{"formula": "Hf4CoNi3Ge4", "sg": "I-42m", "case": "+1% biaxial strain in the (001) plane", "xc": "PBEsol", "mean atomic volume [Å³ per atom]": 15.2}
{"formula": "Sr3Si2O7", "sg": "I4/mmm", "xc": "HSE06", "calculated band gap E_g [eV]": 5.55}
{"formula": "tetragonal Ge₉Sn", "sg": "I4̄", "case": "-0.8% (001) biaxial strain", "xc": "r2SCAN", "out-of-plane strain normal to (001) [%]": 0.559}
{"formula": "cubic CZr₄", "sg": "Pm3̄m", "xc": "RPA@r2SCAN", "formation energy per atom [eV per atom]": -0.29}